DFT results

Within r2SCAN+U, Ag$_{2}$F$_{5}$Mn (C2/c) is found to have an electron effective mass along b of 3.3 m₀.
Within r2SCAN+rVV10, Ag$_{2}$Fr$_{2}$S$_{4}$Ti (P4$_{2}$/mcm) is found to have an Ag 4d orbital occupancy per atom of 9.8, a VBM-referenced center of mass of the occupied Ag 4d partial DOS of -3.58 eV, a Ti 3d orbital occupancy per atom of 2.8, a VBM-referenced center of mass of the occupied Ti 3d partial DOS of -2.57 eV, a S 3p orbital occupancy per atom of 4.9 and a VBM-referenced center of mass of the occupied S 3p partial DOS of -2.54 eV.
CuIn$_{4}$La$_{5}$ (P4/mmm) was studied in r²SCAN, where its Drude plasma frequency equals 3.19 eV, its rms Fermi velocity ⟨v_F²⟩^(1/2) equals 3.78 ×10⁵ m/s, its λ × ρ$_{0}$ equals 23.1 ×10⁻¹⁶ Ω m², its lowest plasma frequency ω$_{p}$ equals 3.03 eV, its maximum plasma frequency equals 3.26 eV and its resistivity scaling figure of merit ρλ for the best axis equals 20.9 ×10⁻¹⁶ Ω m².
O$_{4}$V$_{2}$Zn (I4$_{1}$/a) was studied in HSE06, where its calculated E$_{gap}$ equals 2.78 eV.
Within r²SCAN, Y4AgSe2S (P2/m) is found to have a Drude plasma frequency of 3.10 eV, an rms Fermi velocity ⟨v_F²⟩^(1/2) of 3.84 ×10⁵ m/s, a λ × ρ$_{0}$ of 21.4 ×10⁻¹⁶ Ω m², a lowest plasma frequency ω$_{p}$ of 2.76 eV, a maximum plasma frequency of 3.52 eV and a resistivity scaling figure of merit ρλ for the best axis of 17.0 ×10⁻¹⁶ Ω m².
CoCuF$_{5}$ (C2/c) was studied in r2SCAN+U, where its C$_{44}$ equals 8.8 GPa, its C$_{55}$ equals 28.3 GPa, its C$_{66}$ equals 21.4 GPa, its C$_{15}$ equals -7.1 GPa, its C$_{25}$ equals 22.1 GPa and its C$_{35}$ equals -8.4 GPa.
Within r2SCAN+U, Cu3Fe2(SeO3)6 (P21/c) is found to have a hull distance of 6 meV per atom and a calculated density of 4.53 g/cm^3.
PPdSc (P2$_{1}$/m) was studied in r²SCAN, where its C$_{abs}$/V of a small sphere in water (400–700 nm) equals 10 μm²/μm³ and its C$_{abs}$/V of a small sphere in water (700–1350 nm) equals 3.5 μm²/μm³.
Within r²SCAN, Al$_{3}$GePt$_{2}$Sc$_{2}$ (Cm) is found to have a volume per atom of 17.1 Å^3/atom.
Within r²SCAN, Pd$_{3}$ScY$_{2}$ (P$\bar{3}$m1) is found to have a N(E$_{F}$) of 0.60 per eV per atom.
Within r²SCAN, AlSbO4 (Pnc2) is found to have a C$_{11}$ of 425 GPa, a C$_{12}$ of 146 GPa, a C$_{13}$ of 121 GPa, a C$_{22}$ of 339 GPa, a C$_{23}$ of 167 GPa and a C$_{33}$ of 368 GPa.
Within r²SCAN, Ba2B2O5 (P-1) is found to have a C$_{24}$ of -5.2 GPa, a C$_{25}$ of -0.6 GPa, a C$_{26}$ of 19.8 GPa, a C$_{34}$ of -25.8 GPa, a C$_{35}$ of 7.7 GPa and a C$_{36}$ of 6.3 GPa.
Au$_{4}$Cu$_{5}$Zn (C2/m) was studied in r²SCAN, where its C$_{11}$ equals 214 GPa, its C$_{12}$ equals 137 GPa, its C$_{13}$ equals 111 GPa, its C$_{22}$ equals 192 GPa, its C$_{23}$ equals 135 GPa and its C$_{33}$ equals 213 GPa.
Within r²SCAN, hexagonal CeNiSiH₂ (#194) is found to have a total magnetic moment per atom of 0.00 μ_B/atom.
Within r²SCAN, CdF$_{8}$Hg$_{2}$Sr (I$\bar{4}$m2) is found to have a main component V$_{zz}$ of the EFG tensor at F of -3.86 ×10²¹ V/m² and an EFG asymmetry (F) of 0.19.
Within HSE06, Ba3YScS6 (R-3c) is found to have a calculated E$_{gap}$ of 3.03 eV.